## ordered In<sub>0.5</sub>Al<sub>0.5</sub>P<sub>0.5</sub>As<sub>0.5</sub> (Pmn2<sub>1</sub>, #31), (100) slab, 10.2-Å-thick slab
WC results
ionization energy: 5.35 eV

## ZrTi<sub>2</sub>SiO<sub>8</sub> (Cmmm, #65), (100) slab, 9.5-Å-thick slab
PBEsol results
ionization energy: 6.85 eV

## LiSbF<sub>6</sub> (R-3, #148), (10-10) slab, 4.5-Å-thick slab
HISS+SOC results
ionization energy: 8.51 eV

## cubic Cs2CeCl6 (cesium hexachlorocerate(IV)) (#225), (111) surface plane, 18.3 Å slab
HISS results
ionization energy: 8.51 eV

## Ca<sub>2</sub>ScBiO<sub>6</sub> (P2<sub>1</sub>/c, #14), (010) slab, 8.6-Å-thick slab
HSE06 results
ionization energy: 6.98 eV

## Cs<sub>5</sub>F<sub>4</sub>Cl (C2/m, #12), (110) slab, 8.1-Å-thick slab
WC results
ionization energy: 5.20 eV

## ordered Cd<sub>0.2</sub>Zn<sub>0.8</sub>Te (I-4, #82), (100) slab, 4.9-Å-thick slab
PBEsol results
ionization energy: 5.32 eV

## ordered Cd<sub>0.5</sub>Zn<sub>0.5</sub>S<sub>0.75</sub>Te<sub>0.25</sub> (R3m, #160), (11-20) slab, 6.1-Å-thick slab
WC results
ionization energy: 5.66 eV